Calculated properties

crystal, symmetry, system, method, remark, result
Pbcn HfO₂ (100) slab in vacuum (6 cation layers), -, "indexing cell: 4.9 × 5.7 × 5.2 Å, in-plane lattice: relaxed, reference area: as cut, surfaces: bare", one-shot HSE06 on r2SCAN+rVV10 orbitals and geometries, not checked against measurements; the k-mesh can miss a band edge, depth of the bulk conduction band minimum below the mean vacuum level of the two faces 2.48 eV
the gas-phase silylation SiH2Cl2 + SiHCl3 → SiH2ClSiCl3 + HCl, -, -, transition-state theory with Eckart tunneling on CCSD(T)//ωB97X-D3(BJ), not checked against measurements, decadic logarithm of the reaction rate constant in cm³ per molecule per second at 100 °C in the high-pressure limit -52.2; decadic logarithm of the reaction rate constant in cm³ per molecule per second at 200 °C in the high-pressure limit -44.3; decadic logarithm of the reaction rate constant in cm³ per molecule per second at 300 °C in the high-pressure limit -39.0; decadic logarithm of the reaction rate constant in cm³ per molecule per second at 400 °C in the high-pressure limit -35.3
dissociation of cyclo[CH(SiI₂)CHCHCHCH]* into cyclo[CH(SiI)CHCHCHCH]* and I* on the Ni-terminated (100) slab of δ-Ni₂Si (b < a < c), -, -, harmonic transition-state theory on rev-vdW-DF2, this method missed its lab check on barriers, "log10(k_f/s⁻¹) at 200 °C 11.6; log10(k_f/s⁻¹) at 300 °C 11.7; log10(k_f/s⁻¹) at 400 °C 11.8; log10 of the reverse rate constant in s⁻¹ at 300 °C, per site at unit coverages 8.9"
"atomic Cl adsorbed on fluorinated β-Ga2O3(010), with 2.9 terminal F and 8.7 bridging F per nm²", -, coverage of 0.73 × 10¹⁴ cm⁻², RPBE-D3//r2SCAN+rVV10, "not checked against measurements; the surface is metastable, as it has a lower form", adsorption energy (negative if bound) -0.69 eV; adsorption energy referenced to half a gas-phase Cl₂ molecule 0.61 eV
non-crystalline In-Ga oxide of metal composition In:Ga = 3:1, -, "In atom (bonded to 5 O and 1 H; to 5 O without the defect; 1.97 Å from the defect) at interstitial H (charge -1; as H on metal; nearest metals In at 1.9 Å, In at 2.0 Å, Ga at 3.0 Å, In at 3.1 Å and In at 3.4 Å)", HSE06 on r2SCAN geometries, "such values missed their lab check, which had only other elements; a learned potential made the glass; usually not the lowest form at this charge; includes a lasting rearrangement of the glass", indium-115 quadrupolar coupling C_Q 376 MHz
amorphous InGaZnO_x (In/Ga/Zn molar ratio 10/1/1), -, "11 non-hydroxyl O atoms (those within 4 Å of the defect) at interstitial H (charge -1; as a hydroxyl; nearest metals Ga at 2.4 Å, In at 2.8 Å, In at 3.0 Å, In at 3.1 Å and In at 3.1 Å)", r2SCAN, "not checked against measurements; a learned potential made the glass; metals trap two of the electrons, and in HSE06 such forms are almost never as stable as charge +1; includes a lasting rearrangement of the glass; without the cell's charged background, about 0.2 eV higher per unit of positive charge", initial-state contribution to the mean oxygen 1s binding-energy shift from the same atoms in the absence of the defect -0.06 eV
clean W(110) surface, -, "reaction Zr(NMe2)4 → Zr(NMe2)3* + NMe2* (Zr(NMe2)4 = tetrakis(dimethylamido)zirconium) at a full inhibitor layer of acetic acid (bound by AcOH → C2H3O2* + ½ H2; 7.4 per nm²), surface cell area 1.48 nm²", r2SCAN+rVV10, "not checked against measurements; from a constrained structure, not a true saddle; the inhibitors move aside, over an unknown barrier", "transition-state energy relative to the separated reactants 5.47 eV; transition-state energy relative to the adsorbed state 6.08 eV; E_TS(inhibited) − E_TS(uninhibited), each at its best site 9.18 eV"
molybdenite (MoS₂), "P6₃/mmc, #194", Pt_Mo, DD-RSH-CAM, -, "0–0 transition energy for electron capture starting from charge state 0 0.83 eV; reorganization energy for electron capture by the q = 0 defect 0.15 eV; mean phonon energy ħω for electron capture at q = 0 24 meV; lower bound to the Huang-Rhys S factor for electron capture at a centre in charge state 0 6.0; classical nonradiative multiphonon (NMP) barrier for electron capture in charge state 0 0.81 eV; free-to-bound emission peak (radiative electron capture, initial q = 0) 0.69 eV"